At the SevenNet-l3i5 (machine-learned potential) level, rhombohedral Cs3 F4 In1 (R3m) shows an average volume per atom of 28.7 Å3/atom.
At the PET-MAD-S 1.6 (machine-learned potential) level, cubic F6 Hg1 Mg1 Rb2 (Fm3̄m) (remark: without LO-TO splitting) shows a highest phonon wavenumber at q = 0 (without LO–TO splitting) of 495 1/cm.
At the TASK level, trigonal Al2 As5 In4 N1 (P3m1) (external pressure of 3 GPa) (remark: doubtful: so small a gap may close between the k-points) shows a calculated band gap of 0.06 eV.
According to HSE06 hybrid DFT, Li2CdSiS2Se2 (Pm) has a median photon energy of the optical transitions of 7.400 eV.
According to HSE06@PBE, Cd5PbS3Se3 (P3m1) (on the lattice of Cd5HgS3Se3) has a calculated lowest direct bandgap of 1.968 eV.
At the r2SCAN meta-GGA level, BaLiBi (P63/mmc) (+1.8% shear strain between [0001] and [1-100]) (remark: doubtful) shows an electron band mass of 0.36 m_0.
According to r2SCAN meta-GGA, monoclinic Fe2 K6 O5 (Cm) (+1.6% strain applied along the [001] axis) has a magnetization M of 0.00 Bohr magnetons per atom.
According to r2SCAN meta-GGA, BaNbSbO6 (P312) has a formation energy from the elements of -2.62 eV per atom.
According to HSE06 hybrid DFT, tetragonal Al10 Cu2 Mo1 W3 (P4/mmm) (remark: doubtful: it includes the strain energy of another functional's geometry) has a formation energy from the elements of -0.22 eV per atom.
According to r2SCAN meta-GGA, Sc4CoRu3C8 (I-42m) has a mean density of states in a window of roughly ±0.4 eV centred on EF of 0.421 states/eV per atom.
According to DD-RSH-CAM, trigonal S1 Se1 Sn1 Zn1 (P3m1) (under biaxial strain of +3% in the (0001) plane, other dimensions fixed) has a calculated lowest direct bandgap of 1.474 eV.
At the HSE06 hybrid DFT level, LiCd2GaS4 (I-4) (+4.5% biaxial strain in the (001) plane, other dimensions held) shows a calculated lowest direct bandgap of 2.631 eV, a hole effective mass (harmonic mean over directions) of 0.642 m_0, a total energy per atom referenced to zero strain of 29.82 meV atom⁻¹ and a direction-averaged in-plane stress σip (positive for tension) of 4.341 GPa.
At the r2SCAN meta-GGA level, trigonal Al3 Cu2 Ir1 (P3̄m1) shows a mean density of states in a window of roughly ±0.2 eV centred on EF of 0.253 states/eV per atom.
According to rSCAN, monoclinic Mo1 Nb2 Se8 W1 (Pm) ((001)-plane biaxial strain: -2%) has a calculated band gap of 0.00 eV.
At the SevenNet-l3i5 (machine-learned potential) level, TiMn2Fe5 (I4/mmm) (remark: without LO-TO splitting) shows a highest phonon wavenumber at q = 0 (without LO–TO splitting) of 295 1/cm.
According to HSE06 hybrid DFT, Mg2C3 (Pnnm) (+2% biaxial strain in the (001) plane) has an electron band mass of 0.44 m_0.
At the DFT (PBEsol) level, NbCo6Ti5 (Cmmm) shows a mean density of states in a window of roughly ±0.4 eV centred on EF of 1.159 states/eV per atom, a near-EF spin polarization of 9.86 % and a largest on-site spin moment of 0.842 Bohr magnetons.
According to optB88-vdW, tetragonal Bi2 Cs1 Fe2 (I4/mmm) has a mean density of states in a window of roughly ±0.2 eV centred on EF of 0.475 states/eV per atom, a near-EF spin polarization of 10.33 % and a largest on-site spin moment of 2.225 Bohr magnetons.
At the r2SCAN meta-GGA level, monoclinic Ca1 Co1 S6 Sr2 (P2₁/c) (in the Sr₂CaIrS₆ lattice) shows a magnetization M of 0.10 Bohr magnetons per atom.
According to HSE06 hybrid DFT, trigonal Bi1 Cl6 Cs1 Mg1 (P312) (external pressure of 3 GPa) has a lattice constant a of 6.828 Å, a unit cell dimension c of 6.601 Å, a D_calc of 3.607 g/cm^3, an average nearest-neighbor distance ⟨dNN⟩ of 2.589 Å and a mean bond length between the Cs site and its 6 nearest neighbours of 3.250 Å.
At the rVV10 level, HfWSe4 (P2/m) (+1.5% biaxial strain in the (001) plane) shows a calculated band gap of 0.00 eV.
At the HSE06 hybrid DFT level, orthorhombic Ag7 Ga1 (Fmmm) (remark: without LO-TO splitting) shows a highest phonon wavenumber at q = 0 (without LO–TO splitting) of 159 1/cm.
According to HSE06 hybrid DFT, orthorhombic Ag6 Pd2 Sb1 Sn3 (Pmm2) has an average volume per atom of 22.1 Å3/atom.
At the LAK level, trigonal S1 Se2 Sn3 Te3 (P3m1) shows a calculated band gap of 0.00 eV.
At the HSE06 hybrid DFT level, tetragonal As1 Ca2 P1 Pb1 Sn1 (P4mm) (under biaxial strain of +3% in the (001) plane, other dimensions fixed) shows a calculated band gap of 0.00 eV.
At the r2SCAN meta-GGA level, hexagonal Ge1 La1 Ni1 (P6₃/mmc) shows a formation energy from the elements of -0.77 eV per atom.
At the MACE-MPA-0 (machine-learned potential) level, orthorhombic Au1 Pd3 (Cmmm) (external pressure of 6 GPa) shows an average volume per atom of 15.5 Å3/atom.
Experimentally, La (Im-3m) has a C44 of 10 GPa (bcc, bcc phase, stabilised by temperature). According to r²SCAN+rVV10, La (Im-3m) (remark: doubtful: the cell is unstable against strain in DFT) has a C11 of -18.16 GPa, a C12 of 47.92 GPa and a C44 of 4.11 GPa.
According to r²SCAN+rVV10, monoclinic C6 Cl4 Ru2 S6 (C2/m) (external pressure of 2 GPa) has a D_calc of 2.436 g/cm^3, an average nearest-neighbor distance ⟨dNN⟩ of 1.765 Å and a mean first-shell distance ⟨R⟩ for the S site of 1.523 Å.
At the GW (G0W0 from r²SCAN) level, tetragonal O6 S1 Y2 (I4̄2m) shows a calculated band gap of 7.56 eV.
According to WC, LuAg2 (P6/mmm) has a calculated band gap of 0.00 eV.
According to vdW-DF-cx, PoAsBr (P3m1) has a C33 of 60.49 GPa, a C44 of 30.91 GPa and a Voigt-Reuss-Hill Poisson ratio ν_VRH of 0.277.